Calculated properties

rev-vdW-DF2 predicts that the band of the symmetric Ru-C stretch of CH3 bonded to three Ru (3 modes per cell) at the reacting site after the step AlMe2* → AlMe* + Me* (earlier: AlMe3 monomer dissociates at its bond to Me) on bare Ru(0001) (1.0 nm² cell) (remark: one Me had left the Al atom beforehand, which the equation doesn't show; the product may have lower forms) has a mean internuclear distance r of the bonds taking part in the stretch of 2.294 Å.